Calculated properties

PBEsol, for the best-conducting or the mean polarisation predicts that B2Pt2Rb in C2/m (wavelength: 633, thickness: 10) has a lowest plasmon energy ħω_p (highest-conductivity or averaged polarization) of 1.34 eV and a ħω at interband Im ε = 1 (best-conducting or mean polarization) of 2.47 eV.
r2SCAN meta-GGA gives Ag2BaCuTe3 in Pm a D_calc of 6.80 g/cm3, a crystal binding energy relative to isolated atoms of 3.20 eV/atom and an electronic density of states at the Fermi level N(EF) of 0.162 per eV per atom.
r2SCAN meta-GGA predicts that β-C2CdO4 has a high-frequency dielectric constant of 2.96, a lowest optical phonon frequency at Γ of 82 cm-1 and a wavenumber of the highest vibrational mode at the Brillouin zone center with TO–LO splitting of 1741 cm-1.
r2SCAN+rVV10 predicts that CaTe4Y2 in P2/m has a D_calc of 5.04 g/cm3, a decomposition energy (negative if stable) of 13 meV per atom and a crystal binding energy relative to isolated atoms of 4.72 eV/atom.
HSE06 hybrid DFT predicts that Na2PtTe2 in Cmc2_1 has a calculated minimum direct energy gap of 2.02 eV.
r2SCAN+rVV10 gives B2 BaTe an average electron effective mass of 0.35 m0.
r2SCAN meta-GGA gives P2PdPtSr2 in Imm2 an enthalpy of formation of -1.17 eV/atom.
r2SCAN meta-GGA gives fcc HRh an enthalpy of formation of 0.05 eV/atom.
r2SCAN meta-GGA gives Th2S in R-3m an enthalpy of formation of -1.14 eV/atom.
r2SCAN meta-GGA gives CaYS2 in R-3m a ratio of the second-largest to the largest principal plasma energy of 1, a mean interband contribution to Im ε between 800 and 2500 nm of 2.8, a spectrally averaged (700–1350 nm) volume-normalised absorption of a small nanosphere in water of 28.8 μm² per μm³ and a spectrally averaged (400–700 nm) volume-normalised absorption of a small nanosphere in water of 22.4 μm² per μm³.
r2SCAN meta-GGA gives CaO6PbTi2 in Pmc2_1 an enthalpy of formation of -2.97 eV/atom.
r2SCAN meta-GGA gives C2Co2Sm in I4/mmm a D_calc of 8.48 g/cm3, a decomposition energy (negative if stable) of 164 meV per atom and an electronic density of states at the Fermi level N(EF) of 0.44 per eV per atom.
r2SCAN meta-GGA gives Tc4TiZr4 in I4/mmm a calculated energy gap of 0.00 eV.
r2SCAN meta-GGA gives GeRuSc in P-62m a magnetization M of 0.00 μB/atom.
r2SCAN meta-GGA gives AuNa2 in P6/mmm a D_calc of 6.38 g/cm3, a crystal binding energy relative to isolated atoms of 2.05 eV/atom and an electronic density of states at the Fermi level N(EF) of 0.287 per eV per atom.
HSE06 hybrid DFT predicts that TlYO2 in P63/mmc has a magnetization M of 0.00 μB/atom.